DFT results

PBEsol on r2SCAN geometries run on Mo₃Si (space group #223), rhodium interstitial defect (remark: not checked against measurements) finished: solution energy (against bulk Rh) = 5.98 eV
rev-vdW-DF2 run on OH on Se's site in free-standing monolayer WSe2 (2H) under 2% biaxial compression (remark: such values missed their lab check) finished: transition level above valence band (+1/0) = 0.93 eV, transition level below conduction band (+1/0) = 0.61 eV, transition level relative to the vacuum level (+1/0) = -4.30 eV, transition level above valence band (0/-1) = 1.54 eV, transition level below conduction band (0/-1) = 0.01 eV, transition level relative to the vacuum level (0/-1) = -3.70 eV